Computed values

## SbMnSe3 (space group C2/m)
HSE06 hybrid DFT results
largest on-site spin moment: 3.691 μB

## MnNiTi2O6 (space group #146), +3.38% shear strain between [11-20] and [0001]
DFT (PBEsol) results
largest on-site spin moment: 4.096 μB

## HfVO4 (space group #65), -1.5% uniaxial strain along [001]
r2SCAN meta-GGA results
largest on-site spin moment: 1.030 μB

## BaSrV2S6 (space group #187)
HSE06 hybrid DFT results
largest on-site spin moment: 1.463 μB

## manganese(II) sulfate (space group #63)
LAK results
largest on-site spin moment: 4.605 μB
experiment: ordered moment = 4.8 μB (orthorhombic, for Mn, 4.2 K)

## NaHg2NiF7 (space group #74)
PBE+U results
largest on-site spin moment: 1.850 μB

## LiMoP2O8 (space group #14)
DFT (PBE) results
largest on-site spin moment: 0.849 μB

## La9Mn8Fe2As10 (space group #71)
DFT (PBE) results
largest on-site spin moment: 3.150 μB